DFT results

non-crystalline In-Ga oxide of metal composition In:Ga = 1:1, O atom (bonded to 2 In and 1 Ga; 3.68 Å from the defect) at an O vacancy holding one H (charge +1; as H on metal; the missing O was bonded to 2 In and 2 Ga; nearest metals In at 2.2 Å, Ga at 2.4 Å, Ga at 2.4 Å, In at 2.8 Å and Ga at 3.4 Å)
functional: DFT (r2SCAN)
remark: such values missed their lab check; a learned potential made the glass
electric quadrupole coupling constant C_Q of the O-17 nucleus: 4.62 MHz
asymmetry parameter η of the electric field gradient tensor: 0.66

non-crystalline In-Zn oxide of metal composition In:Zn = 1:3, O atom (bonded to 1 In and 3 Zn; 3.28 Å from the defect) (the higher in coupling of 2 such) at an O vacancy holding one H (charge -1; as H on metal; the missing O was bonded to 4 Zn; nearest metals Zn at 1.3 Å, Zn at 1.7 Å, Zn at 1.7 Å, Zn at 2.8 Å and In at 3.3 Å)
functional: DFT (r2SCAN)
remark: such values missed their lab check; a learned potential made the glass; it may ionize in a larger cell; metals trap two of the electrons, and in HSE06 such forms are almost never as stable as charge +1; includes a lasting rearrangement of the glass
electric quadrupole coupling constant C_Q of the O-17 nucleus: -2.62 MHz
asymmetry parameter η of the electric field gradient tensor: 0.66

amorphous In-Ga-Zn oxide (In:Ga:Zn = 10:1:1), O atom (bonded to 3 In at 2.06 to 2.19 Å), defect-free, quenched sample 1
functional: DFT (r2SCAN)
remark: such values missed their lab check; a learned potential made the glass
electric quadrupole coupling constant C_Q of the O-17 nucleus: 1.99 MHz
asymmetry parameter η of the electric field gradient tensor: 0.72

InGaZnO4 (amorphous), O atom (bonded to 1 Ga and 2 Zn; 2.58 Å from the defect) at interstitial H (charge -1; as H on metal; nearest metals Ga at 1.7 Å, Zn at 1.7 Å, Zn at 2.8 Å, Ga at 3.1 Å and Zn at 3.2 Å)
functional: HSE06 on r2SCAN geometries
remark: such values missed their lab check; a learned potential made the glass; usually not the lowest form at this charge
electric quadrupole coupling constant C_Q of the O-17 nucleus: -4.65 MHz

amorphous 1:3:6 indium-gallium-zinc oxide, O atom (bonded to 1 Ga and 3 Zn at 1.84 to 2.39 Å), pristine, quenched model 1
functional: DFT (r2SCAN)
remark: such values missed their lab check; a learned potential made the glass
electric quadrupole coupling constant C_Q of the O-17 nucleus: 3.47 MHz
asymmetry parameter η of the electric field gradient tensor: 0.70

amorphous 4:2:3 indium-gallium-zinc oxide, O atom (bonded to 2 In, 1 Ga and 1 Zn; 3.04 Å from the defect) at an O vacancy holding one H (charge +1; as H on metal; the missing O was bonded to 3 In; nearest metals In at 2.0 Å, In at 2.5 Å, Zn at 2.8 Å, In at 2.9 Å and In at 3.3 Å)
functional: DFT (r2SCAN)
remark: such values missed their lab check; a learned potential made the glass
electric quadrupole coupling constant C_Q of the O-17 nucleus: 2.79 MHz
asymmetry parameter η of the electric field gradient tensor: 0.68

amorphous 2:1:1 indium-gallium-zinc oxide, O atom (bonded to 3 In and 1 Ga; 2.72 Å from the defect) at an O vacancy (charge +2; the missing O was bonded to 1 In and 2 Ga; nearest metals In at 2.1 Å, Ga at 2.6 Å, Ga at 2.7 Å, Zn at 3.2 Å and In at 3.3 Å)
functional: LAK on r2SCAN geometries
remark: such values missed their lab check; a learned potential made the glass
electric quadrupole coupling constant C_Q of the O-17 nucleus: -1.36 MHz

amorphous In-Ga-Zn oxide (In:Ga:Zn = 3:1:1), O atom (bonded to 4 In at 2.06 to 2.20 Å), defect-free, quenched sample 4
functional: r2SCAN with semicore states
remark: such values missed their lab check; a learned potential made the glass
electric quadrupole coupling constant C_Q of the O-17 nucleus: 1.28 MHz

non-crystalline Ga-Zn oxide of metal composition Ga:Zn = 5:1, O atom (bonded to 4 Ga; to 3 Ga without the defect; 2.88 Å from the defect) at an O vacancy holding one H (charge -1; as H on metal; the missing O was bonded to 3 Ga; nearest metals Ga at 1.3 Å, Ga at 2.0 Å, Ga at 2.4 Å, Ga at 3.0 Å and Ga at 3.5 Å)
functional: DFT (r2SCAN)
remark: such values missed their lab check; a learned potential made the glass; metals trap two of the electrons, and in HSE06 such forms are almost never as stable as charge +1
electric quadrupole coupling constant C_Q of the O-17 nucleus: 4.70 MHz
asymmetry parameter η of the electric field gradient tensor: 0.34

amorphous 5:1:3 indium-gallium-zinc oxide, O atom (bonded to 2 In and 2 Zn; 3.77 Å from the defect) at an O vacancy holding one H (charge +1; as H on metal; the missing O was bonded to 1 Ga and 2 Zn; nearest metals Ga at 1.9 Å, Zn at 2.0 Å, Zn at 2.3 Å, In at 3.0 Å and Ga at 3.4 Å)
functional: LAK on r2SCAN geometries
remark: such values missed their lab check; a learned potential made the glass
electric quadrupole coupling constant C_Q of the O-17 nucleus: -3.21 MHz

non-crystalline Ga-Zn oxide of metal composition Ga:Zn = 1:2, O atom (bonded to 1 Ga and 2 Zn; 3.42 Å from the defect) at interstitial H (charge +1; as a hydroxyl; nearest metals Zn at 2.5 Å, Zn at 2.7 Å, Zn at 2.8 Å, Ga at 2.8 Å and Ga at 3.1 Å)
functional: HSE06 on r2SCAN geometries
remark: such values missed their lab check; a learned potential made the glass; includes a lasting rearrangement of the glass
electric quadrupole coupling constant C_Q of the O-17 nucleus: 5.34 MHz

amorphous In-Ga-Zn oxide (In:Ga:Zn = 2:3:1), O atom (bonded to 2 In and 1 Ga; 3.23 Å from the defect) at an O vacancy (charge +2; the missing O was bonded to 1 In and 2 Ga; nearest metals Ga at 2.2 Å, In at 2.3 Å, Ga at 2.4 Å, Ga at 3.4 Å and Zn at 3.5 Å)
functional: DFT (r2SCAN)
remark: such values missed their lab check; a learned potential made the glass
electric quadrupole coupling constant C_Q of the O-17 nucleus: 4.76 MHz
asymmetry parameter η of the electric field gradient tensor: 0.30

amorphous In-Ga-Zn oxide (In:Ga:Zn = 2:1:2), O atom (bonded to 1 In, 1 Ga and 2 Zn at 1.95 to 2.18 Å), defect-free, quenched sample 2
functional: LAK on r2SCAN geometries
remark: such values missed their lab check; a learned potential made the glass
electric quadrupole coupling constant C_Q of the O-17 nucleus: -2.60 MHz

amorphous 1:1:2 indium-gallium-zinc oxide, O atom (bonded to 1 In, 1 Ga and 2 Zn; 3.04 Å from the defect) at an O vacancy (charge +2; the missing O was bonded to 1 In and 2 Ga; nearest metals In at 2.2 Å, Ga at 3.0 Å, Ga at 3.0 Å, Zn at 3.1 Å and Ga at 3.4 Å)
functional: DFT (r2SCAN)
remark: such values missed their lab check; a learned potential made the glass
electric quadrupole coupling constant C_Q of the O-17 nucleus: 3.55 MHz
asymmetry parameter η of the electric field gradient tensor: 0.60

non-crystalline Ga-Zn oxide of metal composition Ga:Zn = 1:5, O atom (bonded to 4 Zn; 3.09 Å from the defect) at interstitial H (charge -1; as H on metal; nearest metals Zn at 1.6 Å, Zn at 1.7 Å, Zn at 2.2 Å, Zn at 2.8 Å and Zn at 3.2 Å)
functional: LAK on r2SCAN geometries
remark: such values missed their lab check; a learned potential made the glass; usually not the lowest form at this charge; includes a lasting rearrangement of the glass; the sign means little, as η is near 1
electric quadrupole coupling constant C_Q of the O-17 nucleus: 2.48 MHz

amorphous 3:1:2 indium-gallium-zinc oxide, O atom (bonded to 2 In and 1 Ga; 3.76 Å from the defect) at interstitial H (charge -1; as a hydroxyl; nearest metals In at 2.6 Å, In at 2.7 Å, In at 3.0 Å, In at 3.0 Å and In at 3.1 Å)
functional: DFT (r2SCAN)
remark: such values missed their lab check; a learned potential made the glass; the structure isn't a minimum in HSE06; it may ionize in a larger cell; metals trap two of the electrons, and in HSE06 such forms are almost never as stable as charge +1; includes a lasting rearrangement of the glass
electric quadrupole coupling constant C_Q of the O-17 nucleus: 3.40 MHz
asymmetry parameter η of the electric field gradient tensor: 0.11